r2SCAN on r2SCAN+rVV10 geometries gives a surface Ti atom (bonded to 5 N and H; 0.1 Å below the adsorbate-free surface's top heavy atom) beside intact adsorbed Ta(NMe2)5 on bare TiN(100) (coverage 0.86 per nm²) a Bader charge of Ti (ground state) of 1.77 e and a Bader charge of Ti (with the core hole, counting its charge) of 1.39 e. r2SCAN on r2SCAN+rVV10 geometries gives a surface Ti atom (bonded to 7 Si, and to Cl of the adsorbate; 0.1 Å above the adsorbate-free surface's top heavy atom) beside reacted AlCl3 (inserted into a surface bond) on bare, unpassivated (001) surface of the C54 polymorph of TiSi2 (adsorbate coverage of 0.64 per nm²) (remark: the thin slab distorts; the surface is metastable, as it has a lower form; other products may be lower) a Bader charge of Ti (ground state) of 1.31 e and a Bader charge of Ti (with the core hole, counting its charge) of 0.91 e.